First-principles data

Q: What does optB88-vdW//rev-vdW-DF2 give for the reaction BCl* + H* → HCl* + B* on Ru(0001) (remark: the same calculation in rev-vdW-DF2 missed its lab check; only an estimate, as no saddle converged)?
A: The ΔE‡ from the separately adsorbed reactants is 2.03 eV.

Task: estimate the rev-vdW-DF2 result for the reaction Al(CH3)3Br* + MoO2Br* → Al(CH3)2Br* + MoO2(CH3)Br* on Mo(321) (remark: this method missed its lab check; the program warned about an electronic state; close to its periodic image, so may depend on the cell's size; the path may rise further; only an estimate, as no saddle converged; further bonds break past the saddle).
Answer: ΔE‡ from the separately adsorbed reactants 0.37 eV

Q: What does r2SCAN+rVV10//rev-vdW-DF2 give for the reaction Rh(CH2CHCH2)* + H* → Rh* + CH3CHCH2* on Rh(211) (remark: the same calculation in rev-vdW-DF2 missed its lab check; the slab's lower magnetic state isn't used)?
A: The ΔE‡ from the separately adsorbed reactants is 0.73 eV.

Q: What does optB88-vdW//rev-vdW-DF2 give for cyclo[CH(O)CHCH2CH2CHCH]* + O* → cyclo[CH(O)CHCH2CHCHCH]* + OH* on Ir(111) (remark: the same calculation in rev-vdW-DF2 missed its lab check; a lower path, on which other bonds change too, may exist)?
A: The ΔE‡ from the separately adsorbed reactants is 1.20 eV.

Task: estimate the RPBE//rev-vdW-DF2 result for the reaction TaF5* + Si* → TaF4* + SiF* on Si-terminated TaSi2(10-12).
Answer: ΔE‡ from the separately adsorbed reactants 0.93 eV